Crystal	Space group	System	Method	Remark	Result
m-HfO₂	-	tungsten dopant on a hafnium site, defect charge -1, electron spin 3/2, point symmetry ~C1	PBEsol on HSE06 geometries	-	summed spin population Σρ(Hf) 0.21 electrons; summed spin population Σρ(O) 0.73 electrons; summed spin population Σρ(W) 2.06 electrons
HfZrO₄	#7	nitrogen at an interstitial site, spin-1/2 center of approximate C1 symmetry in the -2 charge state, polar o-phase, Hf and Zr ordered on alternate (001) planes	r²SCAN on HSE06 geometries	this charge is never the stable one	summed spin population Σρ(Hf) 0.05 electrons; summed spin population Σρ(N) 0.63 electrons; summed spin population Σρ(O) 0.31 electrons; summed spin population Σρ(Zr) 0.01 electrons
zircon-type HfSiO₄	-	oxygen divacancy (Vac_O–Vac_O), spin-1/2 center with charge +1 and roughly C_2v symmetry	PBEsol on HSE06 geometries	-	summed spin population Σρ(Hf) 0.33 electrons; summed spin population Σρ(O) 0.30 electrons; summed spin population Σρ(Si) 0.38 electrons